Computed values

Cu₂BeSiTe₄ (No. 31), (120)-oriented surface | r2SCAN+rVV10 | surface energy 0.52 J/m²
Si₂S₃ (No. 162) | r2SCAN+rVV10 | shear modulus 13 GPa | Young's modulus 33 GPa
NaZnSbSe₄ (No. 82) | r2SCAN+rVV10 | energy of formation -0.56 eV per atom
ScTaRe₃Al (No. 186) | DFT-r2SCAN | bulk modulus 235 GPa
Nb₄Mo₁₀P₇S₁₄ (No. 150) | r2SCAN+rVV10 | volume 17.4 Å³ per atom
CuPdSi₂O₆ (No. 51) | r2SCAN+U+rVV10 | calculated band gap 1.58 eV
Hf3SnO7 (P21/c) | DFT-r2SCAN | bulk modulus 92 GPa
LiSc₆RhBr₁₂ (No. 148) | DFT-r2SCAN | largest atomic moment 0.18 μB | magnetisation 0.00 T | lead of parallel spins over the best other order -3 meV per magnetic atom
Al4BiSb3 (I-42m) | DFT-r2SCAN | energy of formation -0.20 eV per atom
MgAl₄As₄Te (No. 29) | r2SCAN+rVV10 | calculated band gap 2.00 eV
Cu3S8 (R-3) | r2SCAN+rVV10 | bulk modulus 68 GPa
NaH2PO4 (P21/c) | PET-MAD corrected by r2SCAN, by classical dynamics (remark: an upper limit) | log10 of Na's tracer diffusion coefficient (or its upper limit) at 600 K with 2% of its sites empty, in dynamics under a potential corrected by DFT -7.15 cm²/s | log ionic conductivity of Na (or its upper limit) at 600 K with 2% of its sites empty -2.60 log₁₀ of S/cm